crystal, case, functional, remark, result
"a free-standing (100) film of 6 cation layers cut from cubic (fluorite, Fm-3m) CeO2", with 1 × (O replaced by NH) on each face per 29 Å² cell, r²SCAN+rVV10, not checked against measurements, "mean cation–anion bond length in cation layer 1 (numbered from the surface, average of the two faces) 2.278 Å; mean cation–anion bond length in cation layer 2 (numbered from the surface, average of the two faces) 2.342 Å; mean cation–anion bond length in cation layer 3 (numbered from the surface, average of the two faces) 2.347 Å"
a free-standing (110) film of 4 cation layers cut from α-PbO2-type (Pbcn) TiO2, "indexed on a 4.5 × 5.5 × 4.9 Å cell, with 3 H2O taken up on each face per 35 Å² cell", r²SCAN+rVV10, not checked against measurements; some molecules are loosely bound and turn easily; sensitive to the arrangement of H, ⟨d_bond⟩ in cation layer 1 from the higher-E_vac face 1.939 Å; ⟨d_bond⟩ in cation layer 2 from the higher-E_vac face 1.941 Å; ⟨d_bond⟩ in cation layer 3 from the higher-E_vac face 1.941 Å; ⟨d_bond⟩ in cation layer 4 from the higher-E_vac face 1.937 Å